compound & symmetry & case & method & remark & result & observed \\
\hline
LiTaO$_{2}$ & P6$_{3}$/mmc & - & r2SCAN+D3(BJ) & - & hole eff. mass (directional harmonic avg.) 0.659 m₀ & - \\
Cs$_{2}$KTl$_{3}$I$_{6}$ & Cm & - & SG4 & - & hole eff. mass (directional harmonic avg.) 1.940 m₀; alloy formation enthalpy from the R3m parent compounds KTlI$_{2}$ and CsTlI$_{2}$ 2.777 meV/atom & - \\
TiAgB & Cmcm & +2.4% biaxial strain in the (100) plane & TM & - & density of states within about 0.2 eV of the Fermi energy 0.444 states/eV per atom; E(ε) − E(0) 10.42 meV/atom; mean in-plane stress (negative in compression) 5.660 GPa & - \\
Ti3S & R-3c & - & HSE06 & - & calculated E$_{g}$ 0.00 eV & Ti3S (phase not stated): band gap = 0 eV (metallic, no gap) \\
Rb$_{2}$KTcO$_{4}$ & I$\bar{4}$ & at 5 GPa & PBEsol & doubtful & orientationally averaged electronic relative permittivity ε$_{r}$,∞ 3.643; n$_{∞}$ (orientational average) 1.909 & - \\
YSc3O6 & R-3 & - & HSE06+BSE & - & binding energy of the lowest zero-momentum exciton 0.706 eV; lowest optically allowed excitonic transition energy 5.239 eV; refractive index at λ = 589 nm from the Bethe–Salpeter equation 2.097 & - \\
CaZn2As2 & P-3m1 & -2% biaxial strain in the (0001) plane & PBEsol & - & lattice strain Δd/d$_{0}$ of the (0001) planes 1.148 % & - \\
Sr2GaNbO6 & Fm-3m & - & r2SCAN+D3(BJ)-ATM & - & static k value 33.1 & - \\
Hf3N2O3 & Cmcm & - & PBEsol & - & lowest optical-branch frequency at the BZ center (negative for an imaginary mode) 86.88 cm⁻¹; orientation-averaged phonon thermal conductivity at room temperature 15.04 W/m·K; Tr(κ$_{L}$)/3 at room temperature with zero isotopic mass variance 15.10 W/m·K & - \\
Ca$_{2}$PtGaO$_{6}$ & R$\bar{3}$ & at 8 GPa & PBEsol & - & lowest optical-branch frequency at the BZ center (negative for an imaginary mode) 66.19 cm⁻¹ & - \\
CaBa$_{2}$Br$_{6}$ & R$\bar{3}$m & - & rVV10 & - & cell volume per atom 37.7 Å^3/atom & - \\
SrAgI$_{5}$Br & P1 & - & MS-PBEl & doubtful: the average over energy may be far from the value at the Fermi level itself, and can even change the other way & density of states within about 0.2 eV of the Fermi energy 0.538 states/eV per atom & - \\
CoCu$_{2}$Ag$_{2}$ & P3m1 & at 16 GPa & r2SCAN+rVV10 & - & density of states within about 0.2 eV of the Fermi energy 0.353 states/eV per atom; spin polarisation in the vicinity of the Fermi level -21.80 %; largest single-site spin moment (m$_{max}$) 1.892 μ_B & - \\
CsCu$_{2}$BiCl$_{6}$ & R$\bar{3}$ & at 0.5 GPa & LDA & - & cell volume per atom 29.9 Å^3/atom & - \\
MgHgZn$_{2}$S$_{4}$ & R3m & +2.4% biaxial strain in the (0001) plane & r²SCAN & - & lowest optical-branch frequency at the BZ center (negative for an imaginary mode) 30.30 cm⁻¹ & - \\
MgCuAl & I4mm & - & HSE06 & - & lowest optical-branch frequency at the BZ center (negative for an imaginary mode) 176.9 cm⁻¹ & - \\